DFT results

Nb substituting for Ti in Hf3TiAl8 [R3m] (1 in 4) was studied in DFT-r2SCAN, where its substitution energy equals 0.15 eV.
the CuMnBiSe3(001) surface [P21/m] (slab thickness = 16.5 Å) was studied in PBEsol+DMFT (remark: not the ground state), where its theoretical energy band gap equals 0.80 eV.